DFT results

According to harmonic transition-state theory on optB88-vdW//rev-vdW-DF2, the reaction RuO(dmpd)* → Ru(dmpd)* + O* on Ru(0001) (dmpd: 2,4-dimethylpentadienyl) (remark: the same calculation in rev-vdW-DF2 missed its lab check on barriers; the barrier may be far too high, as the path may not begin at the reactant's lowest pose) has a log₁₀ of the forward rate constant kf (s⁻¹) at 200 °C of 9.2, a log₁₀ of the forward rate constant kf (s⁻¹) at 300 °C of 9.8, a log₁₀ of the forward rate constant kf (s⁻¹) at 400 °C of 10.2 and a log10 of the reverse reaction rate per site in s⁻¹ at unit coverages and 300 °C of 7.7.
At the HSE06 on r2SCAN+rVV10 geometries level, Y-substituted wurtzite Al0.67Sc0.33N (8.33% cation-site substitution) (0 GPa, one Al28Sc16Y4N48 quasirandom supercell, lowest of the unconstrained ferroelectric switching paths found, 48 formula units) shows a calculated VBM–CBM gap (at the transition state) of 3.43 eV.
According to LC-ωPBE-D3(BJ)/SMD//B3LYP-D4, H3PO4-induced Si–N bond scission at the Si(OH)2-NH unit of the silicon nitride model ring Si(OH)2NH(SiH2NH) in water (associative pathway, 3 additional explicit waters, etchant concentration 1 mol/L) (remark: this method missed its lab check; rough, as its top isn't a saddle; ωB97M-V's Si-N barriers are far below those from measured etch rates) has a ΔG‡(25 °C, largest rise from reactants or any earlier minimum) of 8.8 kJ mol⁻¹ and a log10(k_Eyring/s⁻¹) per bond at 25 °C with 1 mol/L etchant of 11.2.
According to r2SCAN, Fe substituting for Si (FeSi) in alpha-quartz SiO2 in P3221, #154 (net magnetization 4 μB (q = 0), 5 μB (q = -1), metastable geometry for q = -1) (remark: such energies were too low in their lab check) has a vertical photoluminescence energy for electron capture at charge 0 of 3.24 eV, a vertical photoionization energy for electron emission from charge state -1 of 5.59 eV, an Eem^vert (h⁺ capture, initial q = -1) of 1.01 eV and an optical ionization energy (vertical) for hole detrapping from charge 0 of 3.37 eV.
At the PBEsol on rescaled r2SCAN geometries level, a free-standing 0.83 nm thick (010) film of orthorhombic NiSi in Pnma, #62 (conduction along [001] at 300 K, 5 atomic planes thick) (remark: not checked against measurements) shows a width-normalised Sharvin conductance GSh/W of 4.65 G₀/nm, a conductance per unit cross-section in the ballistic limit of 0.433 ×10¹⁵ S/m², a Sharvin conductance per unit area relative to the bulk value of 0.847 and a σ/σ_bulk (same constant τ) of 0.500.
According to r2SCAN, an O atom (bonded to 2 In, 1 Ga and 1 Zn; 3.92 Å from the defect) at interstitial H (charge +1; as a hydroxyl; nearest metals Ga at 2.3 Å, Zn at 2.4 Å, Zn at 2.5 Å, Ga at 2.6 Å and Zn at 3.2 Å) in a-InGaZnO4 model prepared by cooling at 3 K/ps (remark: not checked against measurements; a learned potential made the glass; without the cell's charged background, about 0.2 eV higher per unit of positive charge; with the core hole its sign may differ) has an initial-state O 1s binding energy relative to the average for oxygen in the defect-free film of -0.15 eV and an initial-state oxygen 1s core-electron binding energy minus that of the same atom without the defect of -0.08 eV.
At the RPBE//r2SCAN+rVV10 level, the reaction Cu* + 2 Cl* + 2 H2(g) → Cu vacancy + CuH2(g) + 2 HCl(g) at a top Cu atom (originally bonded to 4 Cl) on CuCl2(001) (in-plane supercell area: 1.67 nm2) (remark: r2SCAN+rVV10 missed its lab check on which materials etch; a lower magnetic state may exist; its electronic state is in doubt) shows a ΔE_rxn per atom removed (overall reaction) of 3.50 eV.
According to r2SCAN on r2SCAN+rVV10 geometries, a Si atom (in Cl2Si; bonded to 2 Cl, and to 2 Co of the surface) of reacted SiH2Cl2 (split into Cl2Si (on Co) and 2 × H (on Co)) on clean Co(0001) surface (θ = 1.19 nm⁻²) (remark: other products may be lower) has a Bader atomic charge q(Si) in the electronic ground state of 1.61 e, a Bader charge of Si with the core hole (hole charge included) of 0.77 e and an increase in the adsorbate's Bader electron population with the core hole (an overestimate of the charge transfer) of 1.41.
According to r2SCAN, a Zn atom (bonded to 5 O; 3.87 Å from the defect) at an O vacancy holding one H (charge -1; as H on metal; the missing O was bonded to 2 In and 1 Ga; nearest metals Ga at 1.8 Å, In at 1.8 Å, In at 2.0 Å, Ga at 3.2 Å and Ga at 3.2 Å) in amorphous multicomponent oxide with In, Ga and Zn cations in a mole ratio of 1:3:2 (remark: not checked against measurements; a learned potential made the glass; it may ionize in a larger cell; metals trap two of the electrons, and in HSE06 such forms are almost never as stable as charge +1; without the cell's charged background, about 0.2 eV higher per unit of positive charge; with the core hole its sign may differ) has an initial-state Zn 1s binding energy relative to the average for zinc in the defect-free film of -0.31 eV and an initial-state zinc 1s core-electron binding energy minus that of the same atom without the defect of -0.03 eV.
At the rev-vdW-DF2//r2SCAN+rVV10 level, the reaction PCl3 → PCl2* + Cl* (opening one of the surface's Si-Ge bonds) on Si0.5Ge0.5(100)-(2×1), with one Cl on each dimer atom (1.22 nm² cell) (remark: r2SCAN+rVV10 missed its lab check on barriers; one random arrangement of the alloy) shows an Ea from the adsorbed state of 1.81 eV and a saddle-point energy relative to the isolated reactants of 1.53 eV.
According to r2SCAN with HSE06 band edges, Ba substituting for Ti (BaTi) in rutile TiO2 (remark: a further charge may be stable) has a max. stable charge state q of 0.00 e and a lowest thermodynamically stable charge state of -2 e.
According to scalar-relativistic r2SCAN, a free pair of neutral magnesium and vanadium atoms (lowest state found, V(r)/(Z_1Z_2e²/4πε_0r)) (remark: not checked against measurements; r2SCAN's free V atom has a configuration that isn't the lowest in CCSD(T)) has a screening function φ(2.4 Å) of -0.000135 and a screening function φ(2.6 Å) of -0.000326.